CaNi<sub>2</sub>Si<sub>2</sub>(100) surface (space group I4/mmm), 8.0 Å thick by PET-OMat-S (machine-learned potential) => surface energy σ 1.29 J/m2
double perovskite MgLa<sub>2</sub>TiO<sub>6</sub>(010) surface, 8.4 Å thick by PBE (remark: doubtful: it includes the strain energy of another functional's geometry) => surface energy σ 1.05 J/m2
B<sub>5</sub>N<sub>2</sub>P<sub>3</sub>(010) surface (space group Imm2), 22.2 Å thick by PBE => surface energy σ 1.65 J/m2
zinc-blende HgSe(110) surface (space group F-43m), 8.7 Å thick by PBEsol+D3 (remark: doubtful: it includes the strain energy of another functional's geometry) => surface energy σ 0.32 J/m2
ZrRuN<sub>2</sub>(11-20) surface (space group R-3m), 6.6 Å thick by PET-OMat-S (machine-learned potential) => surface energy σ 2.37 J/m2
MgNi2P (space group Pnma), (100) surface, 16.0 Å film by MACE-MPA-0 (machine-learned potential) => surface energy σ 1.51 J/m2
Al<sub>2</sub>Cu(0001) surface (space group P-3m1), 18.7 Å thick by r²SCAN (remark: doubtful: it includes the strain energy of another functional's geometry) => surface energy σ 1.31 J/m2
antifluorite K<sub>2</sub>Se(111) surface (space group Fm-3m), 17.2 Å thick by PBE (remark: doubtful: it includes the strain energy of another functional's geometry) => surface energy σ 0.11 J/m2
WCu (space group Cmme), (001) surface, 8.0 Å film by LDA => surface energy σ 3.96 J/m2
TiMoAl<sub>4</sub>(001) surface (space group C2/m), 18.1 Å thick by r²SCAN => surface energy σ 1.79 J/m2
CoWP (space group Pnma), (001) surface, 6.7 Å film by r2SCAN+rVV10 (remark: doubtful: it includes the strain energy of another functional's geometry) => surface energy σ 2.96 J/m2
CdHgZnTe<sub>3</sub>(010) surface (space group Cm), 9.2 Å thick by PBE => surface energy σ 0.16 J/m2